Simulation summary

Within DFT-r2SCAN, BaCaAuSi3 [No. 69] is found to have a Ba 5d projected DOS at the Fermi level (states/eV per Ba atom) of 0.33, a Ca 3d projected DOS at the Fermi level (states/eV per Ca atom) of 0.16, an Au 5d projected DOS at the Fermi level (states/eV per Au atom) of 0.022 and a Si 3p projected DOS at the Fermi level (states/eV per Si atom) of 0.14.